formula, theory, spacing [Å]
CoAl(110) on TaN(110) (rock salt structure), r²SCAN+rVV10, 2.13
tin (100) deposited on magnesium oxide (110) (rock salt type), r²SCAN+rVV10, 2.47
gold (111) deposited on potassium tantalate (110) (cubic perovskite type), r²SCAN+rVV10, 2.30
CuZn(110) on ZrO2(−111) (baddeleyite structure), r²SCAN+rVV10, 1.69
Sb(0001) on LiF(001) (rock salt structure), r²SCAN+rVV10, 3.57
Bi(0001) on MgF2(101) (rutile structure), r²SCAN+rVV10, 2.95
tungsten (110) deposited on Mg-terminated potassium magnesium fluoride (001) (cubic perovskite type), r²SCAN+rVV10, 2.42
platinum (001) deposited on silica (0001) (quartz structure), r²SCAN+rVV10, 3.00
gold (111) deposited on barium oxide (110) (rock salt type), r²SCAN+rVV10, 2.77
niobium (110) deposited on Al-terminated lithium aluminate (101) (γ-LiAlO2 type), r²SCAN+rVV10, 1.79
antimony (0001) deposited on magnesium fluoride (100) (rutile type), r²SCAN+rVV10, 3.12
silver (001) deposited on aluminum fluoride (10−10) (rhombohedral trifluoride type), r²SCAN+rVV10, 2.48
iron (110) deposited on calcium fluoride (110) (fluorite type), r²SCAN+rVV10, 2.35
platinum (111) deposited on tin dioxide (100) (rutile type), r²SCAN+rVV10, 1.85
iridium (111) deposited on lithium chloride (001) (rock salt type), r²SCAN+rVV10, 2.66
nickel (001) deposited on lanthanum aluminate (10−10) (rhombohedral perovskite type), r²SCAN+rVV10, 1.49